Calculations on UAu2Al (space group Pnma) with r2SCAN meta-GGA yield a resistivity–mean free path product along the worst axis of 35.6 ×10⁻¹⁶ Ω m².
Calculations on IrPd3B2 (space group Pm) with r2SCAN meta-GGA yield a bare conduction-electron plasma energy Ep of 4.83 eV, a smallest principal Drude plasma energy ħω_p of 3.59 eV, a lowest plasmon frequency of 16.69 eV, an αs (opaque sample) of 45 %, a T_lum (film thickness 10 nm) of 28 % and a hyperbolic spectral bandwidth Δ(ħω) of 0.00 eV.